First-principles data

InAl5N6 in R3 was studied in DFT (PBE), where its ρ_calc equals 4.044 g/cm3, its mean distance to the closest neighbouring atom equals 1.923 Å, its lattice constant a equals 5.545 Å, its lattice constant c equals 15.44 Å and its average of the 4 shortest interatomic distances from the Al site equals 1.918 Å.
Zn₂HfGeO₆ in R3, No. 146 was studied in DFT (PBE), where its ρ_calc equals 7.304 g/cm3, its mean distance to the closest neighbouring atom equals 1.958 Å, its lattice constant a equals 5.198 Å, its lattice constant c equals 13.93 Å and its average of the 6 shortest interatomic distances from the Hf site equals 2.094 Å.